At the rev-vdW-DF2 level, CH₃CH(CH₂)OH* → CH₃C(CH₂)OH* + H* on Ru(0001) shows a C-H distance in the transition state (breaking bond) of 1.37 Å, a magnitude of the transition state's imaginary frequency (rigid slab) of 387 cm-1, a net Bader charge on the adsorbate in the transition state of -0.24 e and a zero-point correction to the forward barrier of -0.16 eV.
At the rev-vdW-DF2 level, the reaction Rh(CH2CHCHCH2)* → Rh(CH2CHCCH2)* + H* on Rh(111) shows a C-H distance in the transition state (breaking bond) of 1.53 Å, a magnitude of the transition state's imaginary frequency (rigid slab) of 756 cm-1, a net Bader charge on the adsorbate in the transition state of -0.05 e and a zero-point correction to the forward barrier of -0.16 eV.